SnIrTe in #4 by r²SCAN -> bulk over shear modulus 1.61, longitudinal sound speed 4.46 km/s, transverse sound speed 2.60 km/s, mean sound speed 2.89 km/s, Debye temperature 303 K, minimum lattice thermal conductivity 0.67 W/(m K)
C₃₀H₂₂Co₂N₄O₁₀ in #2 by r2SCAN+rVV10 -> bulk over shear modulus 2.48, longitudinal sound speed 5.26 km/s, transverse sound speed 2.70 km/s, mean sound speed 3.02 km/s, Debye temperature 434 K, minimum lattice thermal conductivity 1.4 W/(m K)
Ba₃MgGe₂ in #72 by r²SCAN -> bulk over shear modulus 1.68, longitudinal sound speed 3.18 km/s, transverse sound speed 1.83 km/s, mean sound speed 2.04 km/s, Debye temperature 185 K, minimum lattice thermal conductivity 0.35 W/(m K)
Y2ZrFe9 in R-3m by r²SCAN (remark: metallic, and in good metals electrons carry most of the heat) -> bulk over shear modulus 2.12, longitudinal sound speed 5.20 km/s, transverse sound speed 2.80 km/s, mean sound speed 3.12 km/s, Debye temperature 375 K, minimum lattice thermal conductivity 0.98 W/(m K)
BaZnF₆ in #166 by r²SCAN -> bulk over shear modulus 2.54, longitudinal sound speed 4.25 km/s, transverse sound speed 2.16 km/s, mean sound speed 2.42 km/s, Debye temperature 299 K, minimum lattice thermal conductivity 0.82 W/(m K)
LaTa₂Al₄ in #139 by r²SCAN (remark: metallic, and in good metals electrons carry most of the heat) -> bulk over shear modulus 1.61, longitudinal sound speed 5.35 km/s, transverse sound speed 3.12 km/s, mean sound speed 3.46 km/s, Debye temperature 384 K, minimum lattice thermal conductivity 0.90 W/(m K)
Ca₃Cr₂Ti₃O₁₂ in #230 by r2SCAN+U -> bulk over shear modulus 1.92, longitudinal sound speed 7.64 km/s, transverse sound speed 4.24 km/s, mean sound speed 4.72 km/s, Debye temperature 613 K, minimum lattice thermal conductivity 1.7 W/(m K)
Pd4Pt3P2 in P-1 by r²SCAN (remark: metallic, and in good metals electrons carry most of the heat) -> bulk over shear modulus 4.85, longitudinal sound speed 4.26 km/s, transverse sound speed 1.71 km/s, mean sound speed 1.94 km/s, Debye temperature 232 K, minimum lattice thermal conductivity 0.69 W/(m K)
Bi₁₄PdBr₁₆ in #2 by r2SCAN+rVV10 -> bulk over shear modulus 3.07, longitudinal sound speed 2.00 km/s, transverse sound speed 0.96 km/s, mean sound speed 1.08 km/s, Debye temperature 98 K, minimum lattice thermal conductivity 0.21 W/(m K)
TiNbSe in #129 by r2SCAN+rVV10 (remark: metallic, and in good metals electrons carry most of the heat) -> bulk over shear modulus 1.55, longitudinal sound speed 4.48 km/s, transverse sound speed 2.64 km/s, mean sound speed 2.93 km/s, Debye temperature 329 K, minimum lattice thermal conductivity 0.78 W/(m K)
MnCoAl₅ in #123 by r²SCAN (remark: metallic, and in good metals electrons carry most of the heat) -> bulk over shear modulus 1.52, longitudinal sound speed 7.14 km/s, transverse sound speed 4.23 km/s, mean sound speed 4.68 km/s, Debye temperature 569 K, minimum lattice thermal conductivity 1.4 W/(m K)
Ba₂V₂OSe₂F₂ in #139 by r²SCAN -> bulk over shear modulus 1.63, longitudinal sound speed 4.78 km/s, transverse sound speed 2.77 km/s, mean sound speed 3.08 km/s, Debye temperature 343 K, minimum lattice thermal conductivity 0.80 W/(m K)
CoRuGaAl in #216 by r²SCAN (remark: metallic, and in good metals electrons carry most of the heat) -> bulk over shear modulus 1.66, longitudinal sound speed 6.29 km/s, transverse sound speed 3.63 km/s, mean sound speed 4.03 km/s, Debye temperature 517 K, minimum lattice thermal conductivity 1.4 W/(m K)
devitrite (Na₂Ca₃Si₆O₁₆) by r²SCAN -> bulk over shear modulus 1.84, longitudinal sound speed 6.78 km/s, transverse sound speed 3.80 km/s, mean sound speed 4.23 km/s, Debye temperature 532 K, minimum lattice thermal conductivity 1.4 W/(m K)
Mg₃Al₈ in #12 by r²SCAN (remark: metallic, and in good metals electrons carry most of the heat) -> bulk over shear modulus 1.99, longitudinal sound speed 6.96 km/s, transverse sound speed 3.81 km/s, mean sound speed 4.25 km/s, Debye temperature 488 K, minimum lattice thermal conductivity 1.2 W/(m K)
gadolinium chromate(V) (GdCrO₄) in #98 by r2SCAN+U -> bulk over shear modulus 2.88, longitudinal sound speed 5.91 km/s, transverse sound speed 2.88 km/s, mean sound speed 3.23 km/s, Debye temperature 403 K, minimum lattice thermal conductivity 1.1 W/(m K)
Ba₂Mo₃O₁₀ in #12 by r2SCAN+U -> bulk over shear modulus 1.88, longitudinal sound speed 5.50 km/s, transverse sound speed 3.07 km/s, mean sound speed 3.41 km/s, Debye temperature 426 K, minimum lattice thermal conductivity 1.1 W/(m K)
CdAlSbTe in #160 by r2SCAN+rVV10 -> bulk over shear modulus 2.24, longitudinal sound speed 3.93 km/s, transverse sound speed 2.08 km/s, mean sound speed 2.32 km/s, Debye temperature 219 K, minimum lattice thermal conductivity 0.45 W/(m K)
YMnAl₁₁ in #12 by r²SCAN (remark: metallic, and in good metals electrons carry most of the heat) -> bulk over shear modulus 1.86, longitudinal sound speed 6.63 km/s, transverse sound speed 3.71 km/s, mean sound speed 4.13 km/s, Debye temperature 481 K, minimum lattice thermal conductivity 1.2 W/(m K)
K₄ZnAs₂ in #166 by r2SCAN+rVV10 -> bulk over shear modulus 2.19, longitudinal sound speed 3.40 km/s, transverse sound speed 1.81 km/s, mean sound speed 2.02 km/s, Debye temperature 183 K, minimum lattice thermal conductivity 0.36 W/(m K)
La4In3Si in Pmm2 by r²SCAN (remark: metallic, and in good metals electrons carry most of the heat) -> bulk over shear modulus 1.85, longitudinal sound speed 3.85 km/s, transverse sound speed 2.15 km/s, mean sound speed 2.40 km/s, Debye temperature 226 K, minimum lattice thermal conductivity 0.46 W/(m K)
Ni2Au3Zn4 in C2/m by r²SCAN (remark: metallic, and in good metals electrons carry most of the heat) -> bulk over shear modulus 3.96, longitudinal sound speed 3.96 km/s, transverse sound speed 1.72 km/s, mean sound speed 1.94 km/s, Debye temperature 239 K, minimum lattice thermal conductivity 0.70 W/(m K)
V₅RhGe₂ in #115 by r²SCAN (remark: metallic, and in good metals electrons carry most of the heat) -> bulk over shear modulus 1.92, longitudinal sound speed 6.72 km/s, transverse sound speed 3.73 km/s, mean sound speed 4.15 km/s, Debye temperature 522 K, minimum lattice thermal conductivity 1.4 W/(m K)
Sc₂Pd₃Cu₂ in #12 by r²SCAN (remark: metallic, and in good metals electrons carry most of the heat) -> bulk over shear modulus 2.91, longitudinal sound speed 4.81 km/s, transverse sound speed 2.33 km/s, mean sound speed 2.62 km/s, Debye temperature 314 K, minimum lattice thermal conductivity 0.85 W/(m K)